crystal  symmetry  theory  result
Zn₉Mg₂La₃  Immm  r²SCAN  unscreened plasma energy of free electrons 2.88 eV; least unscreened plasma energy over polarisations 2.42 eV; lowest plasmon 12.39 eV; plasmonic quality −ε1/ε2 at 633 nm 0.33; sunlight absorbed by an opaque piece 35 %; daylight through a 10 nm film 20 %
C₄H₂₀N₁₈O₂  P1̄  r2SCAN+rVV10  electron mass (at 13° from a) 2.2 m_e; electron mass (at 13° from the normal to the ac plane) 4.9 m_e
VSnBa₂O₆  I4/mmm  r2SCAN+U  nearest neighbours (V–O) 1.87 Å; nearest neighbours (Sn–O) 2.06 Å; nearest neighbours (Ba–O) 2.85 Å
BiGaInAg  F4̄3m  r²SCAN  interband ε2 (0.5 eV) 41; interband ε2 (0.75 eV) 99; interband ε2 (1 eV) 130; interband ε2 (1.25 eV) 84; interband ε2 (1.5 eV) 87; interband ε2 (2 eV) 42
SrHfO3  R-3c  r²SCAN  hole mass (in the ab plane) 2.6 m_e; hole mass (along c) 3.2 m_e
Sc4AsTe3  Cmmm  r²SCAN  electrons per atom (filled shells, Te 5s) 1.7; band centre from the Fermi level (filled shells, Te 5s) -12.64 eV; electrons per atom (filled shells, Te 5p) 4.7; band centre from the Fermi level (filled shells, Te 5p) -4.28 eV
Co₆Zn₄MgO₁₆  Cm  r2SCAN+U  effective density of valence states at 300 K 5.2e+20 per cm³; distance to the next valence band of its spin 0.09 eV; distance to the valence top of the other spin 0.05 eV
AlHg₂TlBr₄  P1  r2SCAN+rVV10  electron density of states mass 1.4 m_e; effective density of conduction states at 300 K 4.3e+19 per cm³; distance to the next conduction band 0.60 eV; hole mass 1.1 m_e; hole density of states mass 1.7 m_e; effective density of valence states at 300 K 5.4e+19 per cm³